First-principles data

Q: What does hybrid DFT (HSE06) give for Na$_{Sr}$-Na$_{Sr}$ in tetragonal SrTiO$_3$ (space group I4/mcm, no. 140) (charge -1, spin 1/2, about C1 symmetry, nucleus: O with 2 Ti at 2.07 Å and 2 Sr at 2.75 to 2.79 Å, with the most spin) (remark: this charge is never the stable one; some of the distortion may be the host's own)?
A: The net p spin on the atom (in its PAW sphere) is 0.612 electrons.

Task: estimate the hybrid DFT (HSE06) result for Ru$_{i}$ in corundum (Al$_2$O$_3$) (charge -1, spin 1/2, about C1 symmetry, nucleus: O with 3 Al at 1.80 to 1.97 Å, 2.77 Å from the atom with the most spin) (remark: this charge is never the stable one).
Answer: net p spin on the atom (in its PAW sphere) 0.036 electrons

Task: estimate the hybrid DFT (HSE06) result for Hf on Y's site next to Zr on Y's site in cubic Y2O3 (space group Ia-3) (charge +1, spin 1/2, on the Y site with 6 O at a mean 2.28 Å and the Y site with 6 O at a mean 2.28 Å, about C1 symmetry, nucleus: O with 1 Zr at 2.13 Å and 3 Y at 2.26 to 2.33 Å, 2.13 Å from the atom with the most spin).
Answer: net p spin on the atom (in its PAW sphere) 0.017 electrons

Q: What does hybrid DFT (HSE06) give for Sn$_{Hf}$ in tetragonal HfSiO$_4$ (space group I4$_1$/amd, no. 141) (charge +1, spin 1/2, about C1 symmetry, nucleus: O with 1 Si at 1.66 Å and 2 Hf at 2.20 to 2.27 Å, 2.35 Å from the atom with the most spin)?
A: The net p spin on the atom (in its PAW sphere) is 0.276 electrons.

Q: What does hybrid DFT (HSE06) give for Al$_{Ge}$-N$_{O}$ in α-quartz GeO$_2$ (charge 0, spin 1, about C1 symmetry, nucleus: O with 1 Al at 1.71 Å and 1 Ge at 1.72 Å, 2.76 Å from the atom with the most spin)?
A: The net p spin on the atom (in its PAW sphere) is 0.042 electrons.

Q: What does hybrid DFT (HSE06) give for Sr$_{Hf}$-H$_{i}$ in monoclinic HfO$_2$ (space group P2$_1$/c, no. 14) (charge 0, spin 1/2, about C1 symmetry, nucleus: O with 2 Hf at 2.03 to 2.10 Å, 1 O at 2.08 Å and 1 Sr at 2.36 Å, with the most spin) (remark: this charge is never the stable one)?
A: The net p spin on the atom (in its PAW sphere) is 0.479 electrons.

Q: What does hybrid DFT (HSE06) give for Ca$_{Al}$-Zr$_{Al}$ in AlN (charge +1, spin 1/2, about C1 symmetry, nucleus: N with 3 Al at 1.90 to 1.94 Å and 1 Ca at 2.19 Å, with the most spin)?
A: The net p spin on the atom (in its PAW sphere) is 0.493 electrons.

Q: What does hybrid DFT (HSE06) give for C$_{O}$-La$_{Zr}$ in m-ZrO$_2$ (charge 0, spin 1/2, on the O site with 4 Zr at a mean 2.21 Å, about C1 symmetry, nucleus: O with 4 Zr at 2.20 to 2.24 Å, 2.72 Å from the atom with the most spin)?
A: The net p spin on the atom (in its PAW sphere) is 0.008 electrons.

Q: What does hybrid DFT (HSE06) give for Co$_{B}$ in c-BN (charge -1, spin 3/2, about Td symmetry, nucleus: N with 3 B at 1.50 Å and 1 Co at 1.82 Å, 1.82 Å from the atom with the most spin, mean of 4 alike)?
A: The net p spin on the atom (in its PAW sphere) is 0.051 electrons.

Q: What does hybrid DFT (HSE06) give for Mg$_{In}$-Si$_{In}$ in bixbyite In$_2$O$_3$ (charge +1, spin 1/2, on the In site with 6 O at a mean 2.18 Å and the In site with 6 O at a mean 2.19 Å, about C1 symmetry, nucleus: O with 1 Mg at 2.13 Å and 2 In at 2.13 to 2.24 Å, with the most spin) (remark: a lower, rearranged state exists)?
A: The net p spin on the atom (in its PAW sphere) is 0.696 electrons.

Q: What does hybrid DFT (HSE06) give for V$_{O}$ in monoclinic InGaZnO$_4$ (space group P2/m, no. 10) (Ga and Zn ordered in rows, charge +1, spin 1/2, on the O site with 3 In and 1 Zn at a mean 2.12 Å, about Cs symmetry, nucleus: O with 1 Ga at 1.99 Å and 3 In at 2.18 to 2.23 Å, 2.18 Å from the atom with the most spin, mean of 2 alike) (remark: this charge is never the stable one)?
A: The net p spin on the atom (in its PAW sphere) is 0.040 electrons.

Q: What does hybrid DFT (HSE06) give for Li on Ga's site next to Ti on Ga's site in β-Ga2O3 (space group C2/m) (charge +1, spin 1, on the Ga site with 4 O at a mean 1.84 Å and the Ga site with 6 O at a mean 2.00 Å, about C1 symmetry, nucleus: O with 2 Ga at 1.89 to 2.01 Å and 1 Li at 1.93 Å, with the most spin)?
A: The net p spin on the atom (in its PAW sphere) is 0.666 electrons.